{"compound": "Sr2AsH", "space_group": "P4/mmm", "method": "MACE-MPA-0 (machine-learned potential)", "volume [Å³/atom]": 26.3}
{"compound": "Mo6 W1", "space_group": "C2/m, no. 12", "method": "PET-OMAD-S (machine-learned potential)", "volume [Å³/atom]": 15.4}
{"compound": "Mn2 Ru3", "space_group": "Immm, no. 71", "method": "DFT (PBE)", "remark": "not the ground state", "total magnetic moment per atom [μB per atom]": 0.65}
{"compound": "Hf1 O9 Sr3 Ti2", "space_group": "Cmmm, no. 65", "system": "substitutional Ga on the Ti site (Ga_Ti), 1 in 4", "method": "DFT (PBEsol)", "remark": "doubtful: the moment doesn't fit the electron count, so bands are partly filled on this k-mesh", "net μ_spin per cell [Bohr magnetons]": 0.545, "largest on-site spin moment [Bohr magnetons]": 0.043}
{"compound": "ordered Mg0.5Zn0.5O", "space_group": "R3m, no. 160", "system": "neutral antisite Zn on the Mg sublattice (Zn_Mg), under +3% of biaxial strain in the (0001) plane ({111} on the underlying cubic axes), 28-atom cell, from the pure elements", "method": "AM05", "remark": "doubtful: it includes the strain energy of another functional's geometry", "formation energy [eV]": 2.25}
{"compound": "Sc3AlN4", "space_group": "Pm-3m", "method": "RPBE", "B_0 [GPa]": 192}
{"compound": "As1 In4 P2 Sb1", "space_group": "Amm2, no. 38", "method": "PET-OMat-S+D3(BJ) (machine-learned potential)", "Hill shear modulus [GPa]": 25.22, "isotropic Young's modulus in the Voigt–Reuss–Hill (VRH) scheme [GPa]": 65.36, "ω_max(Γ) of the simulation cell [cm⁻¹]": 293.6, "ΔE_mix vs. Amm2 In4AsSb3 and Amm2 In4AsP3 [meV atom⁻¹]": 26.76, "ν_H": 0.296, "empirically predicted hardness H_V [GPa]": 3.808}
{"compound": "In1 N3 Sc2", "space_group": "P21/m, no. 11", "method": "DFT (LDA)", "theoretical energy band gap [eV]": 1.15}
{"compound": "Al1 N3 Sc2", "space_group": "Immm, no. 71", "system": "(001) slab, 13.9 Å film", "method": "PET-MAD-S 1.6 (machine-learned potential)", "E_surf [J m-2]": 3.03}
{"compound": "Ge2 Si1 Sn3", "space_group": "P3m1, no. 156", "method": "DFT (PBE)", "density of states within about 0.4 eV of the Fermi energy [states/eV per atom]": 0.127}
{"compound": "Ag1 Al6 Co3 Ru2", "space_group": "P-3m1, no. 164", "method": "DFT (PBE)", "unit cell dimension a [Å]": 4.191, "unit-cell parameter c [Å]": 10.32}
{"compound": "KLiTa2O6", "space_group": "C2", "method": "LAK", "theoretical largest gap near E_F [eV]": 4.929, "theoretical occupied-unoccupied gap [eV]": 4.929}